{"compound": "cyclo[CCHCHCHCH] adsorbed on Si-terminated PtSi(011) (axes b < a < c)", "method": "rev-vdW-DF2", "shortest bond from adsorbate C to surface Si [Å]": 1.88, "longest C-C bond length within the adsorbate [Å]": 1.53, "longest C-H bond length within the adsorbate [Å]": 1.10}
{"compound": "CH₃C(CH₃)O on the Si-terminated (021) facet of TiSi₂ in the C49 structure (axis convention a < c < b)", "method": "rev-vdW-DF2", "remark": "the surface itself rearranges", "shortest bond from adsorbate C to surface Si [Å]": 1.97, "shortest bond from adsorbate O to surface Ti [Å]": 1.81, "C-C bond length within the adsorbate [Å]": 1.52, "C-O bond length within the adsorbate [Å]": 1.42}